DFT results

monoclinic hafnium oxide, vanadium atom occupying a Hf lattice site, ground-state configuration in each charge state
functional: DFT-HSE06
remark: the supercell may bias an open shell's anisotropy; not checked against measurements
shift of the defect formation energy on -1.5% hydrostatic volume change, q = -1, Fermi level pinned at the valence band maximum: -46 meV
shift of the defect formation energy on +1.5% hydrostatic volume change, q = -1, Fermi level pinned at the valence band maximum: 64 meV
E_form(ε_biax = -2%) − E_form(ε_biax = 0), (001) plane, q = -1, EF = EV: -51 meV
E_form(ε_biax = +2%) − E_form(ε_biax = 0), (001) plane, q = -1, EF = EV: 50 meV
strain-induced shift in formation energy for charge state q = -1 with EF at the valence band maximum, uniaxial stress along [100], ε = -1%: 28 meV
strain-induced shift in formation energy for charge state q = -1 with EF at the valence band maximum, uniaxial stress along [100], ε = +1%: -24 meV

3C-silicon carbide (F-43m, no. 216), F atom occupying a C lattice site, ground-state configuration in each charge state
functional: DFT-HSE06
remark: not checked against measurements
shift of the defect formation energy on -1.5% hydrostatic volume change, q = +1, Fermi level pinned at the valence band maximum: 92 meV
shift of the defect formation energy on +1.5% hydrostatic volume change, q = +1, Fermi level pinned at the valence band maximum: -94 meV
change in defect formation energy at -2% biaxial strain in the (001) plane, most favorable orientation, charge state +1, Fermi level at the VBM: -176 meV
change in defect formation energy at +2% biaxial strain in the (001) plane, most favorable orientation, charge state +1, Fermi level at the VBM: -196 meV
E_form(ε = -1%) − E_form(ε = 0), uniaxial σ ∥ [110], q = +1, EF = EV, lowest-energy orientation: -45 meV
E_form(ε = +1%) − E_form(ε = 0), uniaxial σ ∥ [110], q = +1, EF = EV, lowest-energy orientation: -55 meV

magnesium oxide (Fm-3m, no. 225), Al atom occupying a Mg lattice site, ground-state configuration in each charge state
functional: DFT-HSE06
remark: not checked against measurements
shift of the defect formation energy on -1.5% hydrostatic volume change, q = +1, Fermi level pinned at the valence band maximum: -53 meV
shift of the defect formation energy on +1.5% hydrostatic volume change, q = +1, Fermi level pinned at the valence band maximum: 52 meV
E_form(ε_biax = -2%) − E_form(ε_biax = 0), (001) plane, q = +1, EF = EV: -59 meV
E_form(ε_biax = +2%) − E_form(ε_biax = 0), (001) plane, q = +1, EF = EV: 110 meV
strain-induced shift in formation energy for charge state q = +1 with EF at the valence band maximum, uniaxial stress along [110], ε = -1%: 9 meV
strain-induced shift in formation energy for charge state q = +1 with EF at the valence band maximum, uniaxial stress along [110], ε = +1%: 68 meV

cubic aluminum arsenide, vacant As site, ground-state configuration in each charge state
functional: DFT-HSE06
remark: not checked against measurements
shift of the defect formation energy on -1.5% hydrostatic volume change, q = +3, Fermi level pinned at the valence band maximum: 139 meV
shift of the defect formation energy on +1.5% hydrostatic volume change, q = +3, Fermi level pinned at the valence band maximum: -139 meV
change in defect formation energy at -2% biaxial strain in the (001) plane, most favorable orientation, charge state +3, Fermi level at the VBM: 370 meV
change in defect formation energy at +2% biaxial strain in the (001) plane, most favorable orientation, charge state +3, Fermi level at the VBM: 145 meV
E_form(ε = -1%) − E_form(ε = 0), uniaxial σ ∥ [110], q = +3, EF = EV, lowest-energy orientation: 227 meV
E_form(ε = +1%) − E_form(ε = 0), uniaxial σ ∥ [110], q = +3, EF = EV, lowest-energy orientation: 41 meV